First-principles data

Q: What does HSE06 give for a silicon–oxygen divacancy in sinoite (disilicon dinitride oxide) (charge -3, spin 1/2, about C1 symmetry, nucleus: N with 3 Si at 1.72 to 1.74 Å, 1.74 Å from the atom with the most spin)?
A: The atomic p spin population ρ$_p$ (PAW sphere) is 0.039 electrons.

Task: estimate the r²SCAN result for 3C-SiC (F-43m) with Bi on 6.25% of the C sites (3.0×10²¹ cm⁻³) (periodic array of neutral dopants, at the undoped r2SCAN lattice, site symmetry -43m) (remark: not checked against measurements).
Answer: average bond length around Bi 2.350 angstrom, displacement of the Bi atom from its ideal lattice site 0.00 angstrom and mean bond distance between the atom to be replaced and its first neighbours in the perfect host crystal 1.887 angstrom

Task: estimate the ωB97M-V/SMD//B3LYP-D4 result for the solution-phase oxidation by HO$_2$⁻ of the Si–Ge linkage in Si(GeH$_3$)$_2$F–GeH$_3$ (a cluster mimicking SiGe, with water as solvent) (stepwise oxidative pathway, 1 M etchant, 3 added explicit waters) (remark: this method missed its lab check; rough, as its top isn't a saddle; ωB97M-V's barriers for Ge and SiGe are far above those from measured etch rates).
Answer: ΔG‡ at 25 °C (maximum rise in G from the reactants or any prior on- or off-path minimum) 43.3 kJ/mol, log10 of the pseudo-first-order Eyring rate constant per bond in s⁻¹ at 25 °C and 1 mol/L etchant 5.2 and log_10 of the per-bond second-order Eyring rate constant (M⁻¹ s⁻¹) at 25 °C in the dilute limit 8.1

Q: What does r2SCAN + T-matrix and Boltzmann transport give for a Mo atom occupying a Si lattice site in 4H-silicon carbide (4H structure, k site of the Si sublattice, charge state 0, 2S = 2, n$_{def}$ = 1e20 cm⁻³) (remark: this method missed its lab check; leaves out scattering by the defect's spin or reorientation)?
A: The lattice thermal conductivity perpendicular to the c axis at room temperature is 179 W/mK and the phonon thermal conductivity parallel to the c-axis at room temperature is 154 W/mK.

Q: What does HSE06 give for substitutional V on the Se site in freestanding monolayer 2H-WSe$_2$ (remark: a hybrid suits the metal reservoir poorly; not checked against measurements)?
A: The formation energy when neutral (from bcc V and solid Se) is 3.28 eV.

Task: estimate the RPBE//rev-vdW-DF2 result for the reaction Rh(CH2CHCH2)3(g) + 3/2 CH3OH(g) → Rh(s) + 3/2 HCHO(g) + 9/2 C2H2(g) + 9/2 H2(g) (remark: this method missed its lab check, putting depositions too far uphill).
Answer: electronic energy change of the reaction, ΔE 10.54 eV, reaction free energy at 200 °C with each gas at 1 bar 3.70 eV, reaction free energy at 300 °C with each gas at 1 bar 2.56 eV and reaction free energy at 400 °C with each gas at 1 bar 1.40 eV

Task: estimate the r²SCAN result for a N atom occupying an O lattice site in ordered Hf$_{0.5}$Zr$_{0.5}$O$_2$ [Pc, monoclinic] (polar orthorhombic polymorph, (001) planes occupied alternately by hafnium and zirconium, defect of net charge +3 at the oxygen position 2.04 to 2.16 Å from 2 Zr and 2.13 Å from 1 Hf).
Answer: net atomic charge from Bader analysis for one O atom 1.9 Å from the center of the defect -0.92 e, net atomic charge from Bader analysis for one O atom 2.0 Å from the center of the defect -0.88 e, net atomic charge from Bader analysis for one Zr atom 2.1 Å from the center of the defect 2.60 e, net atomic charge from Bader analysis for one Hf atom 2.2 Å from the center of the defect 2.59 e, average Bader charge of 4 O atoms 2.7 Å from the defect center -1.33 e and net atomic charge from Bader analysis for one O atom 3.0 Å from the center of the defect -1.32 e

Task: estimate the harmonic transition-state theory on RPBE//rev-vdW-DF2 result for the elementary step RhCl(PF$_3$)* → RhCl* + PF$_3$* on Si-terminated RhSi(011) in the MnP structure (b < a < c setting) (remark: a much lower path may exist).
Answer: 200 °C forward rate constant, log10(k/s⁻¹) -2.5, 300 °C forward rate constant, log10(k/s⁻¹) 0.1, 400 °C forward rate constant, log10(k/s⁻¹) 1.9 and base-10 logarithm of the per-site reverse rate constant in s⁻¹ at 300 °C and unit coverages 4.2